{"compound": "MgScAlTe4", "space_group": "I-4, No. 82", "method": "GLLB-SC", "computed band gap [eV]": 2.7}
{"compound": "Hf2VS6", "space_group": "R-3, No. 148", "system": "2 GPa", "method": "LDA (VWN)", "spin polarisation near the Fermi level [%]": 90.34, "largest spin moment on one atom [μB]": 0.932}
{"compound": "Rb2CdGe", "space_group": "Cmcm", "method": "LAK", "remark": "doubtful: it includes the strain energy of another functional's geometry", "energy of formation [eV per atom]": -0.2}
{"compound": "Fe2Co3PtNi2", "space_group": "Cmmm, No. 65", "method": "LDA", "lowest optical phonon at the zone centre (negative if imaginary) [cm⁻¹]": 128.0}
{"compound": "Nb5WCo4", "space_group": "P4/mmm", "method": "r2SCAN", "density [g/cm³]": 10.05, "mean distance to the nearest neighbour [Å]": 2.662, "lattice constant a [Å]": 3.202, "lattice constant c [Å]": 14.25, "mean distance from the Nb site to its first shell of neighbours [Å]": 2.830}
{"compound": "C13H10N4O5", "space_group": "C2, No. 5", "system": "1.5 GPa", "method": "HSE06+D3(BJ)", "computed band gap [eV]": 2.7}
{"compound": "NbMo6", "space_group": "Fmmm, No. 69", "method": "HSEsol", "volume [Å³ per atom]": 15}
{"compound": "SrPbTeO6", "space_group": "P312, No. 149", "method": "LDA", "hole mass (harmonic mean over directions) [m_e]": 4.220}